According to GGA-PBEsol, Mg3S2Te (space group Cm, monoclinic) has a mean atomic volume of 25.7 A^3/atom.
According to r²SCAN, TaRuNiSi3 (space group Cm) has a mean atomic volume of 15.1 A^3/atom.
According to r²SCAN, ordered LaTe0.75S0.25 (space group R-3m, rhombohedral) has a mean atomic volume of 31.9 A^3/atom.
According to HSE, MgBePb2P4 (space group I-4) has a mean atomic volume of 23.2 A^3/atom.